Simulation summary

RbLiSnCl6 (space group P312); SevenNet-0 (machine-learned potential); elastic constant C44 6.07 GPa; Poisson's ratio (Hill average) 0.309; longitudinal speed of sound in a polycrystal 2.974 km/s; transverse speed of sound in a polycrystal 1.564 km/s; elastic Debye temperature 165.5 K
RhAl4Ge (space group I41/amd); MACE-MPA-0 (machine-learned potential); elastic constant C44 40.13 GPa; Poisson's ratio (Hill average) 0.329; longitudinal speed of sound in a polycrystal 5.551 km/s; transverse speed of sound in a polycrystal 2.805 km/s; elastic Debye temperature 358.4 K
Pt2Cu3 (space group P42/m); PET-OMAD-S (machine-learned potential); elastic constant C44 75.99 GPa; Poisson's ratio (Hill average) 0.369; longitudinal speed of sound in a polycrystal 4.211 km/s; transverse speed of sound in a polycrystal 1.919 km/s; elastic Debye temperature 274.9 K
Hf2Ta2C3 (space group R3m); PET-OMAD-S (machine-learned potential); elastic constant C44 72.44 GPa; Poisson's ratio (Hill average) 0.295; longitudinal speed of sound in a polycrystal 5.020 km/s; transverse speed of sound in a polycrystal 2.705 km/s; elastic Debye temperature 382.8 K
TaWCo4 (space group P-3m1); SevenNet-l3i5 (machine-learned potential); elastic constant C44 69.19 GPa; Poisson's ratio (Hill average) 0.348; longitudinal speed of sound in a polycrystal 5.264 km/s; transverse speed of sound in a polycrystal 2.544 km/s; elastic Debye temperature 368.0 K
Nb2In5 (space group P4/mbm); PET-OMAD-S (machine-learned potential); elastic constant C44 46.55 GPa; Poisson's ratio (Hill average) 0.259; longitudinal speed of sound in a polycrystal 4.467 km/s; transverse speed of sound in a polycrystal 2.549 km/s; elastic Debye temperature 305.1 K
Co2Zn2Ga (space group P4/mbm); PET-OMat-S (machine-learned potential); elastic constant C44 66.31 GPa; Poisson's ratio (Hill average) 0.311; longitudinal speed of sound in a polycrystal 5.053 km/s; transverse speed of sound in a polycrystal 2.649 km/s; elastic Debye temperature 370.8 K
Mn3CdGe2 (space group P6/mmm); MACE-MPA-0 (machine-learned potential) (remark: doubtful: it relaxed to a cell whose proportions differ from the given one's by over 8%); elastic constant C44 54.45 GPa; Poisson's ratio (Hill average) 0.232; longitudinal speed of sound in a polycrystal 4.732 km/s; transverse speed of sound in a polycrystal 2.795 km/s; elastic Debye temperature 359.5 K
In4AlP4Sb (space group Cm); MACE-MPA-0 (machine-learned potential); elastic constant C44 21.26 GPa; Poisson's ratio (Hill average) 0.329; Vickers hardness (empirical estimate) 3.738 GPa; longitudinal speed of sound in a polycrystal 4.636 km/s; transverse speed of sound in a polycrystal 2.342 km/s; elastic Debye temperature 260.8 K
CaPS3 (space group R-3); PET-MAD-S 1.6+D3(BJ) (machine-learned potential); elastic constant C44 8.17 GPa; Poisson's ratio (Hill average) 0.258
SrPtAl2Si (space group I4mm); PET-OMAD-S (machine-learned potential); elastic constant C44 52.27 GPa; Poisson's ratio (Hill average) 0.280; longitudinal speed of sound in a polycrystal 4.784 km/s; transverse speed of sound in a polycrystal 2.644 km/s; elastic Debye temperature 326.8 K
V2ZnN (space group P63/mmc); PET-MAD-S 1.6 (machine-learned potential); elastic constant C44 104.2 GPa; Poisson's ratio (Hill average) 0.257; longitudinal speed of sound in a polycrystal 6.341 km/s; transverse speed of sound in a polycrystal 3.624 km/s; elastic Debye temperature 531.1 K
Fe7Co (space group Fm-3m); DFT-PBEsol (remark: doubtful); elastic constant C44 227.2 GPa; largest spin moment on one atom 1.584 μB; energy of mixing from Fe and Co in the Fm-3m structure 4.218 meV/atom; Poisson's ratio (Hill average) 0.276
Hf3Cr3AsP2 (space group P-62m); MACE-MPA-0 (machine-learned potential); elastic constant C44 105.1 GPa; highest zone-centre vibration of the computed cell 309.7 cm⁻¹; energy of mixing from HfCrP and HfCrAs in the P-62m structure 51.49 meV/atom; Poisson's ratio (Hill average) 0.311; longitudinal speed of sound in a polycrystal 5.137 km/s; transverse speed of sound in a polycrystal 2.692 km/s
Zr6ZnSb2 (space group P-62m); MACE-MPA-0 (machine-learned potential); elastic constant C44 67.96 GPa; Poisson's ratio (Hill average) 0.288; longitudinal speed of sound in a polycrystal 4.803 km/s; transverse speed of sound in a polycrystal 2.621 km/s; elastic Debye temperature 311.8 K
MgCd3Se3Te (space group P3m1); MACE-MPA-0 (machine-learned potential); elastic constant C44 11.41 GPa; Poisson's ratio (Hill average) 0.345; longitudinal speed of sound in a polycrystal 3.400 km/s; transverse speed of sound in a polycrystal 1.652 km/s; elastic Debye temperature 175.5 K